First-principles data

DD-RSH-CAM predicts that phosphorus-site germanium in In4AsP3 (P-43m, cubic) (atomically ordered alloy) (remark: not converged with the cell's size; this method missed its lab check) has a (0/-1) acceptor level above the valence band of 0.23 eV and a (0/-1) acceptor level below the conduction band of 0.94 eV.